Simulation summary

Q: What does r2SCAN meta-GGA give for Hf7Co2Bi2 (Imm2)?
A: The DOS at E_F with SOC is 0.73 per eV per atom.

Task: estimate the r2SCAN meta-GGA result for Sc5Cu2Te (I4/mcm).
Answer: DOS at E_F with SOC 0.42 per eV per atom

Q: What does r2SCAN meta-GGA give for ScZrAuZn (Pmm2)?
A: The DOS at E_F with SOC is 0.56 per eV per atom.

Q: What does r2SCAN meta-GGA give for SmAu2Si2 (I4/mmm)?
A: The DOS at E_F with SOC is 0.24 per eV per atom.

Q: What does r2SCAN meta-GGA give for V2RhIr (Cmmm)?
A: The DOS at E_F with SOC is 0.86 per eV per atom and the cohesive energy E_c including the spin-orbit interaction is 5.72 eV atom⁻¹.

Task: estimate the r2SCAN meta-GGA result for Pt5SnSi (P4/mmm).
Answer: DOS at E_F with SOC 0.14 per eV per atom

Q: What does r2SCAN meta-GGA give for HfNiIrSn (F-43m)?
A: The DOS at E_F with SOC is 0.64 per eV per atom.

Task: estimate the r2SCAN meta-GGA result for SrCuSn6 (P4/mmm).
Answer: DOS at E_F with SOC 0.45 per eV per atom

Task: estimate the r2SCAN meta-GGA result for V2Pt9Ag (P4/mmm).
Answer: DOS at E_F with SOC 0.90 per eV per atom

Q: What does r2SCAN meta-GGA give for Pd6Au3Zn (P21/m)?
A: The DOS at E_F with SOC is 0.67 per eV per atom.

Q: What does r²SCAN+rVV10 give for BiP (C2/m)?
A: The DOS at E_F with SOC is 0.17 per eV per atom.

Q: What does r2SCAN meta-GGA give for Sr2Pd3Sn (R-3m)?
A: The DOS at E_F with SOC is 0.40 per eV per atom.

Task: estimate the r2SCAN meta-GGA result for Th7Ru3 (P63mc).
Answer: DOS at E_F with SOC 0.88 per eV per atom

Q: What does r2SCAN meta-GGA give for MnPd7As2Te2 (I4/mmm)?
A: The DOS at E_F with SOC is 0.38 per eV per atom.

Task: estimate the r2SCAN meta-GGA result for IrO2F (Cc).
Answer: DOS at E_F with SOC 0.28 per eV per atom and cohesive energy E_c including the spin-orbit interaction 4.28 eV atom⁻¹

Q: What does r2SCAN meta-GGA give for FePd6Pt (P4/mmm)?
A: The DOS at E_F with SOC is 1.03 per eV per atom.

Task: estimate the r2SCAN meta-GGA result for La2PdPt (Amm2).
Answer: DOS at E_F with SOC 0.72 per eV per atom

Task: estimate the r²SCAN+rVV10 result for PtCr2Te6 (P-31m).
Answer: DOS at E_F with SOC 0.41 per eV per atom

Task: estimate the r²SCAN+U result for CrSnO2 (P63/mmc).
Answer: DOS at E_F with SOC 0.09 per eV per atom

Task: estimate the r2SCAN meta-GGA result for BaPd2Pt (R-3m).
Answer: DOS at E_F with SOC 0.68 per eV per atom

Task: estimate the r²SCAN+rVV10 result for BiCuSnTe3 (P21/m).
Answer: DOS at E_F with SOC 0.27 per eV per atom

Task: estimate the r2SCAN meta-GGA result for SrCa3Ir (C2/m).
Answer: DOS at E_F with SOC 0.55 per eV per atom

Task: estimate the r2SCAN meta-GGA result for Hf7B4C4 (Immm).
Answer: DOS at E_F with SOC 0.16 per eV per atom and cohesive energy E_c including the spin-orbit interaction 7.49 eV atom⁻¹

Task: estimate the r²SCAN+rVV10 result for ZrTi4Te8 (R-3m).
Answer: DOS at E_F with SOC 0.44 per eV per atom